Calculated properties

Formula, Space group, System, Functional, Remark, Result
TaPd intermetallic, P4/mmm, "neutral Pd-site vacancy, in the tantalum-rich limit, using a cell of 32 atoms", DFT (PBEsol), -, ΔE_f 2.6 eV
VRh2Ga, P4/mmm, "neutral Ga vacancy, 32-atom cell", DFT (PBEsol), -, density of states within about 0.4 eV of the Fermi energy 0.757 states/eV per atom
gold niobium sulfide (AuNbS3), P2_1/m, -, PBEsol+DMFT, -, highest long-lived on-site d-electron moment in the paramagnetic (PM) phase 0.033 Bohr magnetons; instantaneous d-shell moment (maximum over sites) 1.634 Bohr magnetons
Nb3Mo3AgAl intermetallic, R3, -, r2SCAN meta-GGA, -, density of states within about 0.4 eV of the Fermi energy 1.025 states/eV per atom
U2SbAsSe2, P21/m, -, PBEsol+SOC, -, density of states within about 0.4 eV of the Fermi energy 1.730 states/eV per atom; maximum atom-resolved spin moment 1.792 Bohr magnetons; largest magnitude of the atomic orbital moment μ_L 2.079 Bohr magnetons
NiAs-type TiSe, -, "Mo replacing Ti, substituted fraction x = 1/18", r2SCAN meta-GGA, -, substitution energy 2.2 eV
InGa2Sn, P4/nmm, "(101) surface, 4.1 Å film", r2SCAN meta-GGA, doubtful: it includes the strain energy of another functional's geometry, surface energy γ 0.3 J/m^2
actinium scandium oxide (AcScO3), R-3c, "neutral Ac-site vacancy, supercell size: 40 atoms, reference: pure elements", r2SCAN meta-GGA, -, ΔE_f 13.3 eV